DFT results

When a gallium–carbon defect pair (Ga_Si–C_Si) in 4H-SiC (4H polytype, charge -1, Cs symmetry, local vibrational mode: the 2nd highest of 4, mostly of atoms other than the defect's C, in a phonon gap) is calculated with r2SCAN meta-GGA, the modal kinetic energy fraction (one C at 1.62 Å from the defect C) is 0.16, the maximum single-atom fractional contribution to the kinetic energy of the mode among the 3 carbon atoms 1.69 Å from the defect's carbon atom is 0.16, the fraction of the mode's kinetic energy on one C atom 1.69 Å from the defect C (2nd largest among 3 such atoms) is 0.12, the squared amplitude of the normalized mass-weighted eigenvector on a C atom close to the defect is 0.10, the 3rd largest fractional contribution to the kinetic energy of the mode among the 3 carbon atoms 1.69 Å from the defect's carbon atom is 0.08 and the kinetic energy distribution (KED) fraction for the C atom in the defect is 0.05. When Be on Ga's site next to O on As's site in zinc-blende GaAs (F-43m) (charge 0, C3v symmetry, local vibrational mode: the 3rd highest of 3, shared by the defect's O and Be) is calculated with r2SCAN meta-GGA, the kinetic energy distribution (KED) fraction for the Be atom in the defect is 0.66, the kinetic energy distribution (KED) fraction for the O atom in the defect is 0.16, the fraction of the mode's kinetic energy on an As atom 2.21 Å from the defect's Be (largest fraction among 3 such atoms) is 0.02, the kinetic energy distribution (KED) fraction for the 2nd most contributing of 3 As atoms located 2.21 Å from the defect Be is 0.02, the kinetic energy fraction of the mode localised on the largest contributor of the 3 Ga neighbours at 2.02 Å from the defect O is 0.02 and the fraction of the mode's kinetic energy on a Ga atom 2.02 Å from the defect's O atom (2nd largest fraction among 3 such atoms) is 0.02. We ran r2SCAN meta-GGA on a vacancy–carbon defect pair (Va_Al–C_Al) in sapphire (Al₂O₃) (charge +2, C1 but nearly C3 symmetry, local vibrational mode: the 3rd highest of 3, mostly of atoms other than the defect's C) (remark: the ground state's spin is unsure) and found that its fraction of the mode's kinetic energy on an O atom 1.29 Å from the defect's C (largest fraction among 3 such atoms) is 0.33, its kinetic energy distribution (KED) fraction for the 2nd most contributing of 3 O atoms located 1.29 Å from the defect C is 0.33 and its mode kinetic energy fraction on O at 1.29 Å from the defect C atom (3rd highest value among 3 such neighbors) is 0.33. When a vacancy of O next to interstitial H in HfO2 (Pca21) (charge -3, at a 3-fold site of O, C1 symmetry, local vibrational mode: the highest of 3) is calculated with r2SCAN meta-GGA (remark: the structure may be metastable in r2SCAN), the kinetic energy distribution (KED) fraction for the H atom in the defect is 0.99. We ran r2SCAN meta-GGA on C on As's site next to O on As's site in zinc-blende AlAs (F-43m) (charge 0, Cs symmetry, local vibrational mode: the 7th highest of 12 found about its light atoms, in a phonon gap) (remark: further local modes may be missing) and found that its KE(Al)/KE(mode) for Al at 2.04 Å from defect C (lower ratio of 2 such atoms) is 0.02 and its tilt of the defect O atom's oscillation direction away from ⟨111⟩ is 1 deg. We ran r2SCAN meta-GGA on B on Al's site next to Y on Al's site in wurtzite AlN (P63mc) (charge 0, Cs symmetry, local vibrational mode: the 3rd highest of 3, mostly of atoms other than the defect's B, in a phonon gap) and found that its fraction of the mode's kinetic energy on an N atom 1.55 Å from the defect's B (larger fraction of 2 such atoms) is 0.27, its KE(N)/KE(mode) for N at 1.55 Å from defect B (lower ratio of 2 such atoms) is 0.26, its squared amplitude of the normalized mass-weighted eigenvector on an Al atom close to the defect is 0.07 and its fraction of the mode's kinetic energy on one N atom 1.47 Å from the defect B atom is 0.02. When a fluorine–aluminum defect pair (Fᵢ–Al_Ge) in Ge (at the measured lattice, charge 0, C1 but nearly Cs symmetry, local vibrational mode: the highest of 4, shared by the defect's Al and F) is calculated with r2SCAN meta-GGA (remark: the cell may be too small), the kinetic energy distribution (KED) fraction for the F atom in the defect is 0.73, the kinetic energy distribution (KED) fraction for the Al atom in the defect is 0.26 and the tilt of the defect F atom's oscillation direction away from ⟨111⟩ is 7 deg. We ran r2SCAN meta-GGA on a nitrogen atom occupying a sulfur lattice site (N_S) in zinc-blende ZnS (F4̄3m) (charge -1, Td symmetry, local vibrational mode: the highest of 2, 3-fold degenerate) and found that its kinetic energy distribution (KED) fraction for the N atom in the defect is 0.91, its kinetic energy fraction of the mode localised on the largest contributor of the 3 Zn neighbours at 1.96 Å from the defect N is 0.02, its fraction of the mode's kinetic energy on a Zn atom 1.96 Å from the defect's N atom (2nd largest fraction among 3 such atoms) is 0.02 and its mode KE fraction on one Zn at 1.96 Å from defect N (3rd highest of 3 values) is 0.02.